crystal	case	method	remark	result
isolated Rb⁰–Cs⁰ atom pair	lowest-energy electronic solution found, vs. two non-interacting atoms	scalar-relativistic PBE0	not checked against measurements	E_int at R = 0.35 Å 7983.7 eV; E_int at R = 0.4 Å 5474.8 eV; E_int at R = 0.45 Å 3900.5 eV; E_int at R = 0.5 Å 2888.7 eV; E_int at R = 0.6 Å 1688.9 eV; E_int at R = 0.7 Å 1008.9 eV
isolated Ca⁰–Sr⁰ atom pair	lowest-energy electronic solution found, vs. two non-interacting atoms	scalar-relativistic Hartree-Fock	not checked against measurements	E_int at R = 0.25 Å 8228.9 eV; E_int at R = 0.3 Å 5405.4 eV; E_int at R = 0.35 Å 3772.7 eV; E_int at R = 0.4 Å 2645.9 eV; E_int at R = 0.45 Å 1873.8 eV; E_int at R = 0.5 Å 1371.0 eV